Task: estimate the DD-r2SCAN result for a C(i) center in aluminum nitride AlN (most favourable atomic arrangement for each defect charge) (remark: the spin is unsure; not checked against measurements).
Answer: relaxation volume of the defect with charge 0 13.0 Å3, dE_f/dε for biaxial strain in the (001) plane, tension positive, q = 0 -256 meV/%, strain derivative of the defect formation energy for uniaxial stress along [100] (tensile strain positive), charge state 0, minimum over defect orientations -106 meV/% and strain derivative of the defect formation energy for uniaxial stress along [100] (tensile strain positive), charge state 0, maximum over defect orientations -61 meV/%